MnCu4In (space group F-43m, cubic), moments aligned ↑↑↓↓ by r2SCAN → net moment 0.00 μB/atom